Simulation summary

Crystal & System & Method & Remark & Result \\
\hline
silanol-terminated α-quartz SiO$_{2}$(0001) slab (geminal SiOH: 9.7 nm⁻²) & Cl atom (bonded to Al; one of 3 alike) of intact adsorbed AlCl3, 0.70 nm⁻² coverage & r2SCAN ΔSCF on r2SCAN+rVV10 geometries & not checked against measurements & core-level Cl 2p3/2 binding-energy shift (relative to Cl bonded to Al in gaseous AlCl3) -1.67 eV; initial-state part of the Cl 2p3/2 shift (relative to Cl bonded to Al in gaseous AlCl3) -0.85 eV; final-state (screening) part of the Cl 2p3/2 shift (relative to Cl bonded to Al in gaseous AlCl3) -0.82 eV \\
clean m-ZrO$_{2}$($\bar{1}$11) & Cl atom (bonded to Zr of the surface) of reacted HCl (split into Cl (on Zr) and H (on O)), 0.75 nm⁻² coverage & PBEsol ΔSCF on r2SCAN+rVV10 geometries & not checked against measurements; other products may be lower & core-level Cl 2p3/2 binding-energy shift (relative to Cl bonded to H in gaseous HCl) -4.08 eV \\
β-Si$_{3}$N$_{4}$(0001) surface with 6.0 NH$_{2}$ and 6.0 NH groups per nm² & Cl atom (bonded to 3 F, and to N of the surface) of intact adsorbed ClF3, 0.67 nm⁻² coverage & PBEsol ΔSCF on r2SCAN+rVV10 geometries & not checked against measurements; at best metastable, as a reacted form is lower; less sure, as electrons probably drifted into a level that the hole pulls down & core-level Cl 2p3/2 binding-energy shift (relative to Cl bonded to 3 F in gaseous ClF3) -5.68 eV \\
bare W(110) & Cl atom (bonded to Mo, and to 3 W of the surface; one of 2 alike) of intact adsorbed MoCl5, coverage 0.88 per nm² & RPBE ΔSCF on r2SCAN+rVV10 geometries & not checked against measurements; may be in another magnetic state; at best metastable, as a reacted form is lower & core-level Cl 2p3/2 binding-energy shift (relative to Cl bonded to H in gaseous HCl, after adding the adsorbate-free surface's work function) -3.15 eV \\
uncovered (111) face of rhodium & Cl atom (bonded to 3 Rh of the surface) of reacted WCl6 (split into Cl5W (on Rh) and Cl (on Rh)), 1.01 nm⁻² coverage & r2SCAN ΔSCF on r2SCAN+rVV10 geometries & not checked against measurements; other products may be lower & core-level Cl 2p3/2 binding-energy shift (relative to Cl bonded to W in gaseous WCl6, after adding the adsorbate-free surface's work function) -2.02 eV; initial-state part of the Cl 2p3/2 shift (relative to Cl bonded to W in gaseous WCl6, after adding the adsorbate-free surface's work function) 0.50 eV; final-state (screening) part of the Cl 2p3/2 shift (relative to Cl bonded to W in gaseous WCl6, after adding the adsorbate-free surface's work function) -2.52 eV \\
am-InGaZnO$_{4}$ with a surface OH concentration of 6.9 per nm² & Cl atom (bonded to Hf; accepting an H bond from O; Cl-Hf 2.54 Å; one of 3 alike) of intact adsorbed HfCl4, 0.86 nm⁻² coverage & HSE06 ΔSCF on r2SCAN+rVV10 geometries & not checked against measurements; one small patch, and a learned potential made the glass; the surface is metastable, as it has a lower form; a bond of the surface opens & core-level Cl 2p3/2 binding-energy shift (relative to Cl bonded to Hf in gaseous HfCl4) -3.39 eV \\
Ir(111) surface with a 1/4 ML (2×2) oxygen overlayer in fcc hollow sites & Cl atom (in Cl3Si; bonded to Si, and to Ir of the surface) of reacted SiCl4 (split into Cl3Si (on Ir and O) and Cl (on Ir)), 0.98 nm⁻² coverage & PBEsol ΔSCF on r2SCAN+rVV10 geometries & not checked against measurements; other products may be lower & core-level Cl 2p3/2 binding-energy shift (relative to Cl bonded to Si in gaseous SiCl4, after adding the adsorbate-free surface's work function) -1.59 eV \\
clean CoSi$_{2}$(111) with the surface stacking sequence Si/Co/Si & Cl atom (in Cl2In; bonded to In, and to Si of the surface) of reacted InCl3 (split into Cl2In (on Co and Si) and Cl (on Co and Si)), 0.91 nm⁻² coverage & PBEsol ΔSCF on r2SCAN+rVV10 geometries & not checked against measurements; other products may be lower & core-level Cl 2p3/2 binding-energy shift (relative to Cl bonded to In in gaseous InCl3, after adding the adsorbate-free surface's work function) -2.10 eV \\
bare TiO$_{2}$ anatase (101) surface & Cl atom (in Cl3MoO; bonded to Mo; Cl-Mo 2.25 Å) of reacted MoOCl4 (split into Cl3MoO (on O and Ti) and Cl (on Ti)), 0.86 nm⁻² coverage & PBEsol ΔSCF on r2SCAN+rVV10 geometries & not checked against measurements; other products may be lower & core-level Cl 2p3/2 binding-energy shift (relative to Cl bonded to Mo in gaseous MoOCl4) -1.43 eV \\
Ru(0001), with a quarter layer of O in hcp hollows (2×2) & Cl atom (in ClMoO2; bonded to Mo, and to Ru of the surface) of the adsorbed product of the step MoO2Cl2 → MoO2Cl* + Cl*, coverage 0.99 per nm² & r2SCAN ΔSCF on r2SCAN+rVV10 geometries & not checked against measurements; the product may have lower forms & core-level Cl 2p3/2 binding-energy shift (relative to Cl bonded to Mo in gaseous MoO2Cl2, after adding the adsorbate-free surface's work function) -2.52 eV; initial-state part of the Cl 2p3/2 shift (relative to Cl bonded to Mo in gaseous MoO2Cl2, after adding the adsorbate-free surface's work function) 0.16 eV; final-state (screening) part of the Cl 2p3/2 shift (relative to Cl bonded to Mo in gaseous MoO2Cl2, after adding the adsorbate-free surface's work function) -2.68 eV \\
p(2×1)-O/Mo(110) (0.5 ML, threefold hollow) & Cl atom (bonded to 3 Mo of the surface) of reacted HCl (split into Cl (on Mo) and H (on Mo)), 0.89 nm⁻² coverage & RPBE ΔSCF on r2SCAN+rVV10 geometries & not checked against measurements; other products may be lower & core-level Cl 2p3/2 binding-energy shift (relative to Cl bonded to H in gaseous HCl, after adding the adsorbate-free surface's work function) -3.56 eV \\
θ-TaN(0001), with a full layer of NH in the places of the next N & Cl atom (in Cl3Hf; bonded to Hf; accepting an H bond from N; one of 3 alike) of the adsorbed product of the step N-H* + HfCl4 → N-HfCl3* + HCl, 1.12 nm⁻² coverage & RPBE ΔSCF on r2SCAN+rVV10 geometries & not checked against measurements; an idealized termination; the slab is probably too thin, so it may be 0.4 eV off; the product may have lower forms & core-level Cl 2p3/2 binding-energy shift (relative to Cl bonded to Hf in gaseous HfCl4, after adding the adsorbate-free surface's work function) -5.21 eV \\